formula & space group & system & theory & remark & result \\
\hline
GeSi$_7$ & I$\bar{4}$2m, no. 121 & ε$_{biax}$ = +2% in the (001) plane & r²SCAN & - & cell volume per atom 20.9 Å^3/atom \\
HgCd$_5$S$_2$Te$_4$ & P3m1, no. 156 & - & GGA-PBEsol & without LO-TO splitting & ω$_{max}$(Γ) 268 cm^-1 \\
KNaMg$_2$Bi$_2$ & P4mm, no. 99 & - & vdW-DF2 & without LO-TO splitting & ω$_{max}$(Γ) 239 cm^-1 \\
Ti$_4$AuZnC$_2$ & P$\bar{6}$m2, no. 187 & - & SevenNet-0 (machine-learned potential) & - & cell volume per atom 14.2 Å^3/atom \\
V6GeAs & Pm-3 & - & GGA-PBEsol & - & crystal density 7.301 g/cc; avg. NN distance r$_{NN}$ 2.387 Å; a 4.689 Å; average As-site bond length (12 nearest neighbors) 2.613 Å \\
Al$_2$Se$_5$ & C2/m, no. 12 & - & r2SCAN+D3(BJ) & - & formation energy from the elements -0.67 eV/atom \\
In$_5$AlAs$_6$ & P3m1, no. 156 & - & LDA & - & cell volume per atom 26.4 Å^3/atom \\
In$_2$CuAu & Amm2, no. 38 & - & HSE & - & calculated electronic band gap 0.00 eV \\
antiperovskite Ba$_3$SnO & - & - & GGA-PBEsol & without LO-TO splitting & ω$_{max}$(Γ) 163 cm^-1 \\
InAl$_2$P$_3$ & I$\bar{4}$m2, no. 119 & under uniaxial strain of +3% in the [001] direction, other dimensions fixed & r²SCAN & - & strain energy per atom 7.400 meV atom⁻¹; axial stress under uniaxial loading (tensile positive) 3.575 GPa \\
YLiSTe & R-3m & - & r²SCAN & - & wavenumber of the lowest-lying optical phonon at the Brillouin zone centre (negative if imaginary) 60.15 cm^-1; average high-frequency dielectric constant 6.114; static refractive index n(0) averaged over directions 2.473; signed birefringence (n$_ε$ − n$_ω$) -0.025 \\
SnSbAs$_2$ & Cm, no. 8 & - & GGA-PBEsol & - & bulk resistivity at room temperature 15.5 μΩ·cm \\